Co2Ni3Pd (C2/m, #12) by HSE06 -> D(E) averaged from about 0.2 eV below to about 0.2 eV above EF 0.272 states/eV per atom, spin polarization ratio near the Fermi energy -24.38 %, largest single-site spin moment (m_max) 2.125 μ_B
C4NbTa2V (11-20) (R3m, #160), 6.2 Å thick film by PBEsol -> D(E) averaged from about 0.2 eV below to about 0.2 eV above EF 0.485 states/eV per atom
Ca3PtGa3Sn2 (P-62m), (10-10) surface, 18.7 Å film by PBEsol -> D(E) averaged from about 0.2 eV below to about 0.2 eV above EF 0.476 states/eV per atom
Mo2Ru5 (10-11) (R-3m, #166), 9.3 Å thick film by optB88-vdW -> D(E) averaged from about 0.2 eV below to about 0.2 eV above EF 1.293 states/eV per atom
AlCr2Fe (F-43m, #216) by WC (remark: doubtful) -> D(E) averaged from about 0.2 eV below to about 0.2 eV above EF 0.723 states/eV per atom, average vF 2.098 10⁵ m/s, spin polarization ratio near the Fermi energy -86.95 %, largest single-site spin moment (m_max) 1.261 μ_B
La3RuSn, (010) slab, ~7 Å thick, indexed on the ordered crystal's axes, outermost La replaced by Lu by BEEF-vdW -> D(E) averaged from about 0.2 eV below to about 0.2 eV above EF 1.108 states/eV per atom
Cu2I3 (Cc, #9) by r2SCAN+SOC -> D(E) averaged from about 0.2 eV below to about 0.2 eV above EF 0.775 states/eV per atom
Ga3PdSc2 (10-10) (P6_3/mmc, #194), 13.7 Å thick film by HSE06 -> D(E) averaged from about 0.2 eV below to about 0.2 eV above EF 0.524 states/eV per atom
Al5GaMn4 (100) (C2/m, #12), 11.8 Å thick film by HSE06 -> D(E) averaged from about 0.2 eV below to about 0.2 eV above EF 0.381 states/eV per atom, spin polarization ratio near the Fermi energy -34.73 %, largest single-site spin moment (m_max) 4.300 μ_B
Rh2NiGe (Fm-3m), (110) surface, 4.2 Å film by SOGGA -> D(E) averaged from about 0.2 eV below to about 0.2 eV above EF 1.415 states/eV per atom, largest single-site spin moment (m_max) 0.826 μ_B
WCuAl (P3112), (0001) surface, 8.5 Å film by r²SCAN -> D(E) averaged from about 0.2 eV below to about 0.2 eV above EF 0.638 states/eV per atom
BaMg (P4/mmm, #123) by HSE06 -> D(E) averaged from about 0.2 eV below to about 0.2 eV above EF 0.702 states/eV per atom, average vF 6.019 10⁵ m/s
InSe, (001) slab, thickness ~9 Å, Pb replacing the outermost In atoms by rMS-RPBEl -> D(E) averaged from about 0.2 eV below to about 0.2 eV above EF 0.243 states/eV per atom
NbRh2Zn (I4/mmm, #139) by MVS -> D(E) averaged from about 0.2 eV below to about 0.2 eV above EF 0.378 states/eV per atom, average vF 5.539 10⁵ m/s
Co5GeSi4 (P4/m) by HSE06 -> D(E) averaged from about 0.2 eV below to about 0.2 eV above EF 0.324 states/eV per atom
AuNbRh (110) (I4mm, #107), 4.7 Å thick film by HISS -> D(E) averaged from about 0.2 eV below to about 0.2 eV above EF 0.508 states/eV per atom
Ba3Ca (110) (P4/mmm, #123), 6.8 Å thick film by r2SCAN+SOC -> D(E) averaged from about 0.2 eV below to about 0.2 eV above EF 1.474 states/eV per atom
GdO4Sr2 (100) (Pbam, #55), 15.3 Å thick film by r²SCAN -> D(E) averaged from about 0.2 eV below to about 0.2 eV above EF 0.440 states/eV per atom, spin polarization ratio near the Fermi energy 100 %, largest single-site spin moment (m_max) 6.790 μ_B
CoTaTe2 (P2_1/c, #14), 2D form, 2-layer slab by LDA -> D(E) averaged from about 0.2 eV below to about 0.2 eV above EF 0.626 states/eV per atom
EuHgPb (P63mc), (10-10) surface, 17.2 Å film by HSE06 (remark: doubtful) -> D(E) averaged from about 0.2 eV below to about 0.2 eV above EF 0.263 states/eV per atom
tetragonal Heusler MnRh2Sb (100), 6.1 Å thick film by PBEsol -> D(E) averaged from about 0.2 eV below to about 0.2 eV above EF 0.656 states/eV per atom, spin polarization ratio near the Fermi energy 18.35 %, largest single-site spin moment (m_max) 4.105 μ_B
Hf2In3Zr (010) (Cmmm, #65), 13.1 Å thick film by r²SCAN -> D(E) averaged from about 0.2 eV below to about 0.2 eV above EF 0.638 states/eV per atom
Au3Sn2Ge2 (C2/m), (001) surface, 12.5 Å film by HSE06 (remark: doubtful) -> D(E) averaged from about 0.2 eV below to about 0.2 eV above EF 0.415 states/eV per atom
Cu3Si (Pm-3m) by WC -> D(E) averaged from about 0.2 eV below to about 0.2 eV above EF 0.279 states/eV per atom, average vF 10.08 10⁵ m/s
Ru3Sc2Si3Ti (010) (Amm2, #38), 5.8 Å thick film by vdW-DF3-opt2 -> D(E) averaged from about 0.2 eV below to about 0.2 eV above EF 0.886 states/eV per atom
Cu2InMg (10-10) (P6_3/mmc, #194), 11.3 Å thick film by r²SCAN (remark: doubtful) -> D(E) averaged from about 0.2 eV below to about 0.2 eV above EF 0.367 states/eV per atom
AgF5K (100) (C2/m, #12), 12.7 Å thick film by r²SCAN -> D(E) averaged from about 0.2 eV below to about 0.2 eV above EF 0.068 states/eV per atom
Mo3Nb2Ta (110) (P4/mmm, #123), 4.5 Å thick film by r2SCAN+SOC -> D(E) averaged from about 0.2 eV below to about 0.2 eV above EF 1.219 states/eV per atom
CrB-type SiZr (100), 7.5 Å thick film by r²SCAN -> D(E) averaged from about 0.2 eV below to about 0.2 eV above EF 0.680 states/eV per atom
CrNbRuTa, (110) slab, thickness ~11 Å, Ti replacing the outermost Cr atoms by r²SCAN -> D(E) averaged from about 0.2 eV below to about 0.2 eV above EF 0.790 states/eV per atom
Ag2SrZn2 (P4/nmm, #129) by HSE06 -> D(E) averaged from about 0.2 eV below to about 0.2 eV above EF 0.418 states/eV per atom
Ti4CoAg (P4/mmm) by r2SCAN+rVV10 -> D(E) averaged from about 0.2 eV below to about 0.2 eV above EF 0.581 states/eV per atom, spin polarization ratio near the Fermi energy 7.10 %, largest single-site spin moment (m_max) 1.178 μ_B